When Pd<sub>5</sub>Ni<sub>7</sub> intermetallic (space group Cmmm) is calculated with DFT-r2SCAN, the density of states N(E) averaged over approximately E<sub>F</sub> ± 0.4 eV is 1.002 states/eV per atom, the spin polarization P close to the Fermi level is -65.68 %, the Hill shear modulus is 67.47 GPa, the VRH-averaged elastic modulus E is 179.8 GPa, the largest single-site spin moment (m<sub>max</sub>) is 0.962 μ_B and the Hill-averaged Poisson ratio is 0.333. When Pd<sub>9</sub>InPb<sub>2</sub> intermetallic (space group P-3m1) is calculated with DFT (LDA), the density of states N(E) averaged over approximately E<sub>F</sub> ± 0.4 eV is 0.683 states/eV per atom. We ran vdW-DF-cx on Zr3PtS4Te4 (space group P2/m) and found that its density of states N(E) averaged over approximately E<sub>F</sub> ± 0.4 eV is 0.324 states/eV per atom. When hafnium zirconium chromium carbide (HfZr<sub>2</sub>CrC<sub>4</sub>) (space group P1) (P1 ordered phase) is calculated with HSE03, the density of states N(E) averaged over approximately E<sub>F</sub> ± 0.4 eV is 0.208 states/eV per atom, the spin polarization P close to the Fermi level is 47.26 % and the largest single-site spin moment (m<sub>max</sub>) is 2.511 μ_B. We ran DFT-r2SCAN on manganese iron carbide (Mn<sub>5</sub>FeC<sub>2</sub>) (space group Pmn2<sub>1</sub>) (pressure: 6 GPa) and found that its density of states N(E) averaged over approximately E<sub>F</sub> ± 0.4 eV is 1.092 states/eV per atom. We ran DFT-PBEsol on calcium vanadium oxide (Ca<sub>3</sub>V<sub>2</sub>O<sub>6</sub>) (space group R-3c) and found that its density of states N(E) averaged over approximately E<sub>F</sub> ± 0.4 eV is 0.443 states/eV per atom, its spin polarization P close to the Fermi level is 72.01 % and its largest single-site spin moment (m<sub>max</sub>) is 1.459 μ_B. When Pd<sub>2</sub>PtNi<sub>3</sub> intermetallic (space group R-3m) is calculated with LDA (VWN), the density of states N(E) averaged over approximately E<sub>F</sub> ± 0.4 eV is 1.621 states/eV per atom, the spin polarization P close to the Fermi level is -50.17 % and the largest single-site spin moment (m<sub>max</sub>) is 0.779 μ_B. When Sr<sub>2</sub>Ni<sub>4</sub>Mg<sub>3</sub>Zn<sub>3</sub> intermetallic (space group P6/mmm) is calculated with HISS, the density of states N(E) averaged over approximately E<sub>F</sub> ± 0.4 eV is 0.378 states/eV per atom. We ran rev-vdW-DF2 on Sc<sub>8</sub>SeS<sub>5</sub>Te<sub>6</sub> (space group Pm) and found that its density of states N(E) averaged over approximately E<sub>F</sub> ± 0.4 eV is 0.218 states/eV per atom. When HfSnTe4 (space group P-3m1) is calculated with r²SCAN+rVV10, the density of states N(E) averaged over approximately E<sub>F</sub> ± 0.4 eV is 0.276 states/eV per atom. We ran optB86b-vdW on MgNi<sub>2</sub>Ga intermetallic (space group Pm-3m) and found that its density of states N(E) averaged over approximately E<sub>F</sub> ± 0.4 eV is 0.540 states/eV per atom. When IrIn<sub>2</sub> intermetallic (space group Fddd) (ε<sub>biax</sub> = -3% in the (001) plane) is calculated with r²SCAN+SOC, the density of states N(E) averaged over approximately E<sub>F</sub> ± 0.4 eV is 0.502 states/eV per atom. When Zr<sub>2</sub>Fe<sub>3</sub>Co intermetallic (space group P6<sub>3</sub>/mmc) is calculated with DFT-PBEsol, the density of states N(E) averaged over approximately E<sub>F</sub> ± 0.4 eV is 1.168 states/eV per atom, the spin polarization P close to the Fermi level is -14.73 % and the largest single-site spin moment (m<sub>max</sub>) is 1.575 μ_B. When alpha-cobalt metal (space group P6<sub>3</sub>/mmc) (parallel spins) is calculated with DFT-PBEsol (remark: doubtful), the density of states N(E) averaged over approximately E<sub>F</sub> ± 0.4 eV is 1.040 states/eV per atom and the spin polarization P close to the Fermi level is -39.71 %. We ran DFT-PBEsol on Au<sub>6</sub>Mn<sub>5</sub> intermetallic (space group Immm) (pressure: 8 GPa) and found that its density of states N(E) averaged over approximately E<sub>F</sub> ± 0.4 eV is 0.567 states/eV per atom, its spin polarization P close to the Fermi level is 3.69 % and its largest single-site spin moment (m<sub>max</sub>) is 3.634 μ_B. When MnGa intermetallic (space group I-4m2) is calculated with DFT-PBEsol (remark: not the ground state), the density of states N(E) averaged over approximately E<sub>F</sub> ± 0.4 eV is 0.645 states/eV per atom and the largest single-site spin moment (m<sub>max</sub>) is 2.416 μ_B. We ran DFT-r2SCAN on Au<sub>7</sub>Ag<sub>2</sub>In<sub>2</sub> intermetallic (space group C2/m) (uniaxial strain ε = +1% along [001]) and found that its density of states N(E) averaged over approximately E<sub>F</sub> ± 0.4 eV is 0.274 states/eV per atom. When hexagonal Mg<sub>2</sub>Ni (under +0.75% shear between [11-20] and [1-100]) is calculated with r²SCAN+rVV10, the density of states N(E) averaged over approximately E<sub>F</sub> ± 0.4 eV is 0.476 states/eV per atom. When BeZrIrAl intermetallic (space group P4<sub>2</sub>/mmc) is calculated with DFT-r2SCAN, the density of states N(E) averaged over approximately E<sub>F</sub> ± 0.4 eV is 0.375 states/eV per atom and the total-energy difference E − E(ordered F-43m) is 140.7 meV per atom. When NbVPt2 (space group P4/mmm) is calculated with DFT-PBEsol (remark: doubtful), the density of states N(E) averaged over approximately E<sub>F</sub> ± 0.4 eV is 0.759 states/eV per atom. We ran DFT-HSE06 on Ta<sub>4</sub>MoSi<sub>3</sub>C<sub>8</sub> (space group P3m1) and found that its density of states N(E) averaged over approximately E<sub>F</sub> ± 0.4 eV is 0.309 states/eV per atom. When SrCa<sub>3</sub>Ir<sub>2</sub>Ag<sub>2</sub>N<sub>2</sub> (space group Pmma) is calculated with OFR2, the density of states N(E) averaged over approximately E<sub>F</sub> ± 0.4 eV is 0.382 states/eV per atom. We ran DFT-HSE06 on FePd<sub>8</sub>Cu<sub>2</sub> intermetallic (space group C2/m) (ε<sub>biax</sub> = -1% in the (001) plane) and found that its density of states N(E) averaged over approximately E<sub>F</sub> ± 0.4 eV is 0.387 states/eV per atom, its spin polarization P close to the Fermi level is -46.76 % and its largest single-site spin moment (m<sub>max</sub>) is 3.862 μ_B. When titanium vanadium oxide (TiVO<sub>4</sub>) (space group I4<sub>1</sub>md) (uniaxial strain ε = +2% along [100]) is calculated with AM05, the density of states N(E) averaged over approximately E<sub>F</sub> ± 0.4 eV is 0.337 states/eV per atom, the spin polarization P close to the Fermi level is 80.48 % and the largest single-site spin moment (m<sub>max</sub>) is 1.024 μ_B.